the potassium plutonium hafnium oxide K₂PuHfO₆ (Fm-3m) was studied in r2SCAN+U, where its mean Bader basin volume (K) equals 17.0 Å³, its mean Bader basin volume (Pu) equals 13.6 Å³, its mean Bader basin volume (Hf) equals 10.0 Å³ and its mean Bader basin volume (O) equals 14.2 Å³. the strontium nickel boride Sr₂NiB₁₀ (Pbam) was studied in DFT-r2SCAN, where its mean Bader basin volume (Sr) equals 15.7 Å³, its mean Bader basin volume (Ni) equals 11.6 Å³ and its mean Bader basin volume (B) equals 9.3 Å³. intermetallic Pt₂ZnIn (P4/mmm) was studied in DFT-r2SCAN, where its mean Bader basin volume (Pt) equals 19.3 Å³, its mean Bader basin volume (Zn) equals 10.2 Å³ and its mean Bader basin volume (In) equals 14.4 Å³. Within DFT-r2SCAN, intermetallic FeCo₂Al₃ (P4/mmm) is found to have a mean Bader basin volume (Fe) of 17.3 Å³, a mean Bader basin volume (Co) of 18.1 Å³ and a mean Bader basin volume (Al) of 5.7 Å³. C₂₂H₁₀O₄ (P-1) was studied in r2SCAN+rVV10, where its mean Bader basin volume (C) equals 9.7 Å³, its mean Bader basin volume (H) equals 6.3 Å³ and its mean Bader basin volume (O) equals 17.5 Å³. LaBiScO2 (Cmcm) was studied in DFT-r2SCAN, where its mean Bader basin volume (La) equals 20.0 Å³, its mean Bader basin volume (Bi) equals 45.1 Å³, its mean Bader basin volume (Sc) equals 11.0 Å³ and its mean Bader basin volume (O) equals 13.4 Å³. the magnesium molybdenum nitride MgMoN₂ (P6₃/mmc) was studied in DFT-r2SCAN, where its mean Bader basin volume (Mg) equals 4.4 Å³, its mean Bader basin volume (Mo) equals 10.6 Å³ and its mean Bader basin volume (N) equals 11.8 Å³. Ag3Mg2SbO6 (P3112) was studied in DFT-r2SCAN, where its mean Bader basin volume (Ag) equals 19.0 Å³, its mean Bader basin volume (Mg) equals 4.6 Å³, its mean Bader basin volume (Sb) equals 9.0 Å³ and its mean Bader basin volume (O) equals 13.3 Å³. Mn2TaTe3 (P21/m) was studied in r2SCAN+rVV10, where its mean Bader basin volume (Mn) equals 13.8 Å³, its mean Bader basin volume (Ta) equals 17.0 Å³ and its mean Bader basin volume (Te) equals 36.0 Å³. the cesium lithium barium chloride CsLi₂BaCl₅ (P4/mmm) was studied in r2SCAN+rVV10, where its mean Bader basin volume (Cs) equals 36.6 Å³, its mean Bader basin volume (Li) equals 3.8 Å³, its mean Bader basin volume (Ba) equals 25.8 Å³ and its mean Bader basin volume (Cl) equals 32.9 Å³. intermetallic YMnNi₄ (F-43m) was studied in DFT-r2SCAN, where its mean Bader basin volume (Y) equals 13.4 Å³, its mean Bader basin volume (Mn) equals 13.5 Å³ and its mean Bader basin volume (Ni) equals 13.7 Å³. Within DFT-r2SCAN, KSbF4 (Pmmn) is found to have a mean Bader basin volume (K) of 19.5 Å³, a mean Bader basin volume (Sb) of 21.1 Å³ and a mean Bader basin volume (F) of 15.9 Å³.